We ran r2SCAN on r2SCAN+rVV10 geometries on a freestanding HfO2 membrane with (001) faces and 6 cation layers, derived from the polar oIII polymorph (Pca2_1) (polar axis c, 1×2 cell, with 2 × (OH⁻ added on the positive face and H⁺ added on the negative face), doped with 2 N for O and 1 O vacancy per 52 Å² cell, dopants in the outermost cation layer at the polarization's negative face) (remark: not checked against measurements; sensitive to the arrangement of H) and found that its change on doping in the vacuum-level step (polarization's positive face minus polarization's negative face) is -1.19 eV.
When the band of the antisymmetric Si-C stretch of CH3 bonded to Si (mixed with the rock of CH3 bonded to Si; motion of the slab's own bonds; 2 modes per cell) at the reacting site after the step O-H* + SiMe3Cl → O-SiMe3* + HCl on amorphous SiO2 surface with 4.1 OH groups per nm² (1.5 nm² cell) is calculated with r2SCAN+rVV10 (remark: one small patch, and a learned potential made the glass; the product may have lower forms; less sure, as it couples to atoms that were held), the share of the named motion in the band is 40 %.
When an O atom (bonded to 1 In, 1 Ga and 2 Zn at 2.00 to 2.15 Å) in non-crystalline In–Ga–Zn oxide with [In]:[Ga]:[Zn] = 1:1:4 (defect-free, quenched sample 6) is calculated with r²SCAN (remark: such values missed their lab check; a learned potential made the glass), the quadrupole coupling C_Q of ¹⁷O is 2.25 MHz and the field-gradient asymmetry η is 0.67.
We ran r²SCAN on an O atom (bonded to 1 In and 3 Zn; 3.69 Å from the defect) at interstitial H (charge -1; as a hydroxyl; nearest metals Zn at 2.7 Å, In at 2.7 Å, Zn at 2.8 Å, Zn at 3.1 Å and Zn at 3.1 Å) in amorphous InZnO_x (In/Zn = 1/2) (remark: such values missed their lab check; a learned potential made the glass; it may ionize in a larger cell; metals trap two of the electrons, and in HSE06 such forms are almost never as stable as charge +1; includes a lasting rearrangement of the glass) and found that its quadrupole coupling C_Q of ¹⁷O is 2.63 MHz and its field-gradient asymmetry η is 0.75.